compound; case; method; remark; deformation energy of the substrate [eV]; adsorbate distortion energy [eV]; interaction term of the adsorption energy, with adsorbate and surface in their deformed geometries [eV]; E_ads,nl (nonlocal dispersion part of the adsorption energy) [eV]
BuSH adsorbed on amorphous SiO2 with 4.1 OH per nm²; molecular adsorption, coverage 0.69 nm⁻²; r2SCAN+rVV10; "one small patch, and a learned potential made the glass; the surface is metastable, as it has a lower form"; 0.11; 0.01; -1.06; -0.44